## zinc iodide (ZnI₂), Se_I defect in a sheet, 1 of 24 replaced
HSE06 results
ionisation energy: 6.7 eV

## Ga₂PAs(110) in Pmc2₁, 6.9-Å-thick slab
PW91 results
ionisation energy: 5.2 eV

## tungsten molybdenum sulfide (WMo₂S₆), atomically thin sheet
HSE06 results
ionisation energy: 6.2 eV

## CdTeMoO₆ in P4̄2₁m, atomically thin sheet, 2-layer-thick film
PBE+D3(BJ) results
ionisation energy: 8.0 eV

## trigonal Te(0001) in P3₁21, 6.0-Å-thick slab
PBEsol results
ionisation energy: 5.4 eV
expt.: Te (P3121): ionisation energy = 4.9 eV (photoemission threshold)

## magnesium zinc oxide (MgZn₄O₅) in I4/mmm, (110) facet, 8.5-Å-thick slab
B3LYP results
ionisation energy: 5.9 eV

## In3AlGa2P3As3 in P31m, (10-10) surface, 6.2 Å film
PBEsol results
ionisation energy: 5.4 eV

## Sb₂Te₃ in R3̄m, atomically thin sheet, 3-layer-thick film
PBEsol+D3(BJ) results
ionisation energy: 4.6 eV

## Sb₆SSe₄Te₄ in Cm, atomically thin sheet, 1 layer thick
LDA results
remark: doubtful
ionisation energy: 5.5 eV

## tantalum oxide (Ta₂O₅) in Cmmm, (010) facet, 13.0-Å-thick slab
LAK results
ionisation energy: 5.9 eV

## Sb2SSeTe in R3m, sheet, 2 layers
HSE06@PBE results
remark: doubtful
ionisation energy: 4.4 eV

## rock-salt CsCl(001) in Fm3̄m, 3.5-Å-thick slab
LDA results
ionisation energy: 5.6 eV
expt.: CsCl (Pm-3m): ionisation energy = 7.71 eV (photoelectric threshold)

## BaHCl, (100) film, about 9 Å thick, with Pb for the outermost Ba
PBEsol results
ionisation energy: 5.0 eV

## Sb₂STe₂ in R3m, atomically thin sheet, 1 layer thick
PBE+D3(BJ) results
remark: doubtful
ionisation energy: 4.8 eV

## wurtzite MgTe(101̄0), 12.0-Å-thick slab
PBE results
ionisation energy: 5.8 eV

## A-type Y₂O₃(0001) in P3̄m1, 17.7-Å-thick slab
PBE results
ionisation energy: 6.3 eV

## PbSnSSe(112̄0) in R3m, 4.2-Å-thick slab
vdW-DF-cx results
ionisation energy: 4.6 eV

## BiSbTe₃ in R3m, atomically thin sheet, 2-layer-thick film
HSE06@PBE results
remark: doubtful
ionisation energy: 4.9 eV

## CoSbS(001) in P2₁3, 5.8-Å-thick slab
PBE results
ionisation energy: 4.4 eV

## Mg₄S₃Te(112̄0) in P3m1, 10.4-Å-thick slab
rSCAN results
ionisation energy: 5.8 eV

## wurtzite InAs(112̄0), 4.4-Å-thick slab
PBE results
ionisation energy: 5.3 eV
expt.: InAs (F-43m): ionisation energy = 5.3 eV (photoemission threshold)

## AlBN₂(112̄0) in P3m1, 5.7-Å-thick slab
PBEsol+D3(BJ) results
ionisation energy: 5.1 eV

## t-HfO₂(100), 5.3-Å-thick slab
MS2 results
ionisation energy: 4.5 eV

## BiSb₃Te₆ in Pm, atomically thin sheet, 1 layer thick
PBEsol+D3(BJ) results
ionisation energy: 5.1 eV

## calcium aluminum arsenide (CaAlAs) in P3m1, (112̄0) facet, 5.9-Å-thick slab
r2SCAN results
ionisation energy: 4.0 eV

## Sb2Se2Te in R3m, sheet, 1 layer
PBE+D3(BJ) results
remark: doubtful
ionisation energy: 4.9 eV

## beta-InSe, atomically thin sheet, 3-layer-thick film
r2SCAN+D3(BJ) results
ionisation energy: 5.8 eV

## copper indium aluminum oxide (Cu₃In₂AlO₆), (100) slab, around 14 Å in thickness, indices relative to the ordered structure's axes
HSE06 results
ionisation energy: 6.5 eV

## calcium chloride (CaCl₂), (001) slab, thickness of about 10 Å, with substitution of the outermost Ca by Mg
PBEsol results
ionisation energy: 7.5 eV

## CsRbCl2 in P4/mmm, (110) surface, 13.5 Å film
PBEsol results
ionisation energy: 5.8 eV

## cadmium arsenide (CdAs) in Pbca, (010) facet, 7.8-Å-thick slab
HSE06@PBE results
ionisation energy: 4.9 eV

## Ga5PAs2Sb2 in Imm2, (100) surface, 6.3 Å film
BLYP results
ionisation energy: 4.5 eV